DFT results

| crystal | system | functional | remark | reaction barrier [eV] | transition-state energy relative to the adsorbed products [eV] | overall kinetic barrier (largest E_later − E_earlier over all pairs of states, counting desorption) [eV] |
|---|---|---|---|---|---|---|
| α-cristobalite SiO2(101) surface with 4.9 single silanol groups/nm² | reaction O-H* + O-Mg(C5H5)* → (O)2Mg* + CpH (later ligand exchange; following O-H* + MgCp2 → O-Mg(C5H5)* + CpH; the grafted Mg is bonded to one O and one OH of the surface), in-plane supercell area of 1.63 nm² | HSE06-D3(BJ)//r²SCAN+rVV10 | r2SCAN+rVV10 missed its lab check on barriers; a lower path may exist; may be largely strain | 0.36 | 0.45 | 0.92 |